- tetragonal AlInScZr [I4/mmm, #139]: r2SCAN (remark: without LO-TO splitting) highest optical phonon frequency at Γ 303 cm^-1
- MgRuO4 [Pnc2], +0.8% biaxial strain in the (001) plane: SevenNet-0 (machine-learned potential) (remark: without LO-TO splitting) highest optical phonon frequency at Γ 651 cm^-1
- monoclinic PdGeTe₄ [P2/m, #10]: optPBE-vdW (remark: without LO-TO splitting) highest optical phonon frequency at Γ 172 cm^-1
- cubic Ca₄LiB₃N₆ [Im3̄m, #229], lattice parameters set to LiSr₄B₃N₆ values: PBEsol (remark: without LO-TO splitting) highest optical phonon frequency at Γ 1639 cm^-1
- Cu3SnTe4 [I-42m]: LDA (remark: without LO-TO splitting) highest optical phonon frequency at Γ 200 cm^-1
- orthorhombic VTiSi₂ [Immm, #71]: PBEsol (remark: without LO-TO splitting) highest optical phonon frequency at Γ 402 cm^-1
- rhombohedral PdSrH₆ [R3̄m, #166], -1.5% uniaxial deformation along [0001]: PBEsol (remark: without LO-TO splitting) highest optical phonon frequency at Γ 1972 cm^-1
- tetragonal Ba₂HFI₂ [P4̄m2, #115]: r2SCAN (remark: without LO-TO splitting) highest optical phonon frequency at Γ 777 cm^-1
- trigonal Al₂Ga₂N₃As [P3m1, #156], at 20 gigapascals: HSE06 (remark: without LO-TO splitting) highest optical phonon frequency at Γ 785 cm^-1
- hexagonal Ag₂Sr₂PAs [P6̄m2, #187], at 1 gigapascals: r2SCAN (remark: without LO-TO splitting) highest optical phonon frequency at Γ 223 cm^-1
- LaZrCu2Ga2 [P-6m2]: PET-MAD-S 1.6 (machine-learned potential) (remark: without LO-TO splitting) highest optical phonon frequency at Γ 211 cm^-1
- rhombohedral Mg₄KP₃ [R3̄m, #166]: PBEsol (remark: without LO-TO splitting) highest optical phonon frequency at Γ 397 cm^-1
- monoclinic SnHfSe₂Te₂ [Pm, #6]: rVV10 (remark: without LO-TO splitting) highest optical phonon frequency at Γ 191 cm^-1
- HfRh4Zn2Ga [P4/mmm]: PBEsol (remark: without LO-TO splitting) highest optical phonon frequency at Γ 247 cm^-1
- Lu2CuAu [Fm-3m]: vdW-DF-C09 (remark: without LO-TO splitting) highest optical phonon frequency at Γ 125 cm^-1
- tetragonal HfTeH₂ [I4mm, #107]: PBEsol (remark: without LO-TO splitting) highest optical phonon frequency at Γ 1560 cm^-1
- tetragonal TiGe [P4/mmm, #123]: PET-MAD-S 1.6 (machine-learned potential) (remark: without LO-TO splitting) highest optical phonon frequency at Γ 284 cm^-1
- monoclinic TaInSe₄ [P2/c, #13], +2% [100] uniaxial strain, lateral dimensions fixed: PBEsol (remark: without LO-TO splitting) highest optical phonon frequency at Γ 219 cm^-1
- orthorhombic Al₂InNAs₂ [Imm2, #44], -2.25% isotropic strain within the (100) plane: HSE06 (remark: without LO-TO splitting) highest optical phonon frequency at Γ 761 cm^-1
- VZn2Ga [P4/mmm]: PET-OMat-S (machine-learned potential) (remark: without LO-TO splitting) highest optical phonon frequency at Γ 253 cm^-1
- monoclinic TiSTe [C2/m, #12]: vdW-DF2 (remark: without LO-TO splitting) highest optical phonon frequency at Γ 317 cm^-1
- orthorhombic AlIn₃P₂As₂ [Amm2, #38]: optPBE-vdW (remark: without LO-TO splitting) highest optical phonon frequency at Γ 344 cm^-1
- rhombohedral Zn₂IrSr [R3m, #160], (0001)-plane biaxial strain: -4.5%, cell clamped out of plane: SG4 (remark: without LO-TO splitting) highest optical phonon frequency at Γ 293 cm^-1
- orthorhombic SnGeSe₄ [Cmmm, #65]: PBEsol (remark: without LO-TO splitting) highest optical phonon frequency at Γ 213 cm^-1
- La2PtCu [Amm2], -2.4% biaxial strain in the (100) plane: HSE06 (remark: without LO-TO splitting) highest optical phonon frequency at Γ 145 cm^-1
- 1T-TiTe2 [P-3m1], +4.5% shear strain between [1-100] and [11-20]: rVV10 (remark: without LO-TO splitting) highest optical phonon frequency at Γ 251 cm^-1
- trigonal SrGe₂Se₃ [P3̄m1, #164]: r2SCAN (remark: without LO-TO splitting) highest optical phonon frequency at Γ 191 cm^-1
- tetragonal YLa₂Mg [P4mm, #99], -0.8% isotropic strain within the (001) plane: SOGGA (remark: without LO-TO splitting) highest optical phonon frequency at Γ 210 cm^-1
- Ba2Cu2CoO2S2 [I4/mmm], at 6 GPa: PET-OMat-S (machine-learned potential) (remark: doubtful: it relaxed to a cell whose proportions differ from the given one's by over 8%; without LO-TO splitting) highest optical phonon frequency at Γ 477 cm^-1
- trigonal VZrSe₂Te₂ [P3m1, #156]: rVV10 (remark: without LO-TO splitting) highest optical phonon frequency at Γ 244 cm^-1
- tetragonal SnSi₇C₈ [P4̄m2, #115]: GFN1-xTB (tight binding) (remark: without LO-TO splitting) highest optical phonon frequency at Γ 795 cm^-1
- NiAu [P4/nmm], at 8 GPa: PBEsol (remark: without LO-TO splitting) highest optical phonon frequency at Γ 258 cm^-1